Simulation summary

Compound	Symmetry	Method	Remark	B/G ratio	Longitudinal speed of sound [km s⁻¹]	Transverse acoustic velocity [km s⁻¹]	Average acoustic velocity [km s⁻¹]	Debye temperature θD [K]	Theoretical minimum κL [W/mK]
FePd4Ti	#65	r2SCAN	metallic, and in good metals electrons carry most of the heat	2.69	5.06	2.52	2.83	345	0.94
As4GeSe7	#164	r2SCAN+rVV10	-	1.52	3.75	2.22	2.46	258	0.57
HoOs2Si2	#139	r2SCAN	metallic, and in good metals electrons carry most of the heat	2.00	5.01	2.74	3.06	358	0.90
Ba3Sc2TaO9	P-3m1	r2SCAN	metallic, and in good metals electrons carry most of the heat	1.75	6.37	3.63	4.03	496	1.3
La5NaS8	#82	r2SCAN	-	1.94	4.85	2.68	2.99	309	0.68
Al5Cu5La2	#47	r2SCAN	metallic, and in good metals electrons carry most of the heat	1.65	5.57	3.23	3.58	413	1.0
Co2FeZr	#166	r2SCAN	metallic, and in good metals electrons carry most of the heat	2.51	5.41	2.76	3.09	385	1.1
Sb2ScY2	#127	r2SCAN+rVV10	metallic, and in good metals electrons carry most of the heat	1.51	4.80	2.85	3.15	315	0.66
RbAg3S2	C2/m	r2SCAN	-	2.73	3.09	1.54	1.72	180	0.42
GePV6	#200	r2SCAN	metallic, and in good metals electrons carry most of the heat	1.94	7.29	4.03	4.49	572	1.6
Cl6KNa2Sb	#146	r2SCAN+rVV10	-	3.22	3.44	1.61	1.81	179	0.41
Ag2Ba4Zn	#139	r2SCAN	metallic, and in good metals electrons carry most of the heat	1.96	2.57	1.42	1.58	139	0.26